r2SCAN with the gap of HSE06, with independent particles predicts that SrBi2O4 [#15] has a film's extinction coefficient k at 193 nm of 1.09 and a film's refractive index n at 193 nm of 2.24.
r2SCAN, with independent particles gives ScHfPt6 [Fm-3m] a film's extinction coefficient k at 193 nm of 2.07 and a film's refractive index n at 193 nm of 1.37.
r2SCAN with the gap of HSE06, with independent particles gives Ca3Al6N8 [#55] a film's extinction coefficient k at 193 nm of 0.88 and a film's refractive index n at 193 nm of 2.62.
r2SCAN, with independent particles predicts that TiMoSb3 [P-4c2] has a film's extinction coefficient k at 193 nm of 2.70, a film's refractive index n at 193 nm of 1.25 and a thickness for an optical density of 3 at 193 nm of 40 nm.
r2SCAN with the gap of HSE06, with independent particles gives Gd2Ti2O7 pyrochlore a film's extinction coefficient k at 193 nm of 0.85 and a film's refractive index n at 193 nm of 2.05.
r2SCAN, with independent particles gives Ni3Sc12N12H2 [#71] a film's extinction coefficient k at 193 nm of 1.52 and a film's refractive index n at 193 nm of 2.42.
r2SCAN+rVV10, with independent particles gives Mg3IrPt2Bi3 [#156] a film's extinction coefficient k at 193 nm of 1.98, a film's refractive index n at 193 nm of 1.88 and a thickness for an optical density of 3 at 193 nm of 54 nm.
r2SCAN with the gap of HSE06, with independent particles gives Y2SnO2S2 [#166] a film's extinction coefficient k at 193 nm of 2.36 and a film's refractive index n at 193 nm of 1.54.
r2SCAN, with independent particles gives Mn2BeB [#38] a film's extinction coefficient k at 193 nm of 2.04, a film's refractive index n at 193 nm of 1.81 and a thickness for an optical density of 3 at 193 nm of 52 nm.
r2SCAN+U with the gap of HSE06, with independent particles predicts that pyroxmangite (MnSiO3) has a film's extinction coefficient k at 193 nm of 0.13 and a film's refractive index n at 193 nm of 1.99.
r2SCAN with the gap of HSE06, with independent particles predicts that Cu2VTe2 [#122] has a film's extinction coefficient k at 193 nm of 2.02 and a film's refractive index n at 193 nm of 2.39.
r2SCAN with the gap of HSE06, with independent particles predicts that Li2ZrN2 [P-3m1] has a film's extinction coefficient k at 193 nm of 0.88 and a film's refractive index n at 193 nm of 2.48.